Simulation summary

InAlAsSb (space group P3m1), neutral In-on-Al antisite, 36-atom cell, from the pure elements by HSE06 hybrid DFT (remark: doubtful: it includes the strain energy of another functional's geometry) → formation energy 0.34 eV